Computed values

At the r²SCAN+rVV10 level, CaGaAlSe$_2$S$_2$ in P2$_1$ shows a mean atomic volume of 24.2 Å^3/atom.

According to DFT-PBEsol, NbPtGa in F-43m has a mean atomic volume of 17.9 Å^3/atom.

At the TPSS level, Ni$_2$Al in Fd-3m shows a mean atomic volume of 11.9 Å^3/atom.

According to SevenNet-0 (machine-learned potential), MgCdBe$_4$Te$_6$ in P3m1 has a mean atomic volume of 26.5 Å^3/atom.

According to DFT-PBEsol, BeCdSe$_2$ in Cm (-0.75% biaxial strain in the (010) plane) has a mean atomic volume of 21.6 Å^3/atom.

According to DFT-r2SCAN, TiRhCuGa in F-43m (-1.2% biaxial strain in the (111) plane) has a mean atomic volume of 13.6 Å^3/atom.

According to DFT (LDA), scheelite SrWO$_4$ has a mean atomic volume of 13.9 Å^3/atom.

According to DFT-HSE06, Na2HfSeO6 in R-3 has a mean atomic volume of 10.9 Å^3/atom.

At the HISS+SOC level, VGe2 in I4/mmm shows a mean atomic volume of 14.0 Å^3/atom.

According to DFT-PBEsol, BaZn$_4$La in F-43m has a mean atomic volume of 21.6 Å^3/atom.

At the DFT-HSE06 level, TlInCd$_2$F$_4$Cl$_2$ in I4mm (at 1 GPa) shows a mean atomic volume of 21.3 Å^3/atom.

At the SevenNet-l3i5+D3(BJ) (machine-learned potential) level, CO in Pnma (remark: doubtful: it relaxed to a cell whose proportions differ from the given one's by over 8%) shows a mean atomic volume of 22.5 Å^3/atom.